## rhombohedral ScBi3Se6 in #148
HSE06 results
mobility of electrons along the channel: 12.3 cm²/(V s)
rate at which polar phonons scatter the channel's electrons: 128.0 per ps

## monoclinic HgGeS in #11
HSE06 results
mobility of electrons along the channel: 749 cm²/(V s)
rate at which polar phonons scatter the channel's electrons: 26.9 per ps